Calculated properties

crystal & system & theory & remark & result \\
\hline
GaAs(110) (clean surface) & surface As atom (bonded to 3 Ga, and to Hf of the adsorbate; 0.2 Å below the adsorbate-free surface's top heavy atom; one of 2 alike) beside intact adsorbed HfCl4, surface coverage 0.74 nm⁻² & r2SCAN on r2SCAN+rVV10 geometries & - & Bader atomic charge q(As) in the electronic ground state -0.79 e; As Bader charge (core-hole state, incl. hole charge) -0.80 e \\
MeSO3H adsorbed on β-Si3N4(0001) with 6.0 NH2 and 6.0 NH per nm² & 0.67 intact molecules per nm² & r2SCAN+rVV10 & at best metastable, as a reacted form is lower in r2SCAN+rVV10 & min. nonbonded d(O···H), O in adsorbate, H in surface 2.39 Å; largest change in S–O bond distance upon adsorption 0.011 Å \\